Computed values

Compound, Space group, Case, Functional, Remark, Result
bcc Fe, Im-3m, "(001) surface, 12.7 Å film", GGA-PBEsol, -, "near-Fermi-level density of states (DOS, window half-width ≈ 0.2 eV) 1.183 states/eV per atom; spin polarisation in the vicinity of the Fermi level -6.39 %; maximum atom-resolved spin moment 2.951 μ_B"
TiMoSe₂Te₂, "P-6m2, #187", "neutral point defect V_Te, 24-atom supercell, referenced to the pure elements", DFT-LDA, doubtful: it includes the strain energy of another functional's geometry, energy of formation 1.5 eV
PbSiGe₂(11-20) surface, "P3m1, #156", 8.3 Å thick layer, DFT-LDA, -, IP 4.8 eV
GeO₂(1 0 0) surface, "P4₃2₁2, #96", 5.0 Å thick layer, HSE, -, IP 9.7 eV